Q: What does r2SCAN meta-GGA give for Nb₁₆Li₁₂K₃RbO₃₂ (P3̄m1)?
A: The mean atomic volume is 10.3 Å^3/atom.

Q: What does r2SCAN meta-GGA give for PbCdTeO$_{6}$ (C2, monoclinic)?
A: The mean atomic volume is 13.2 Å^3/atom.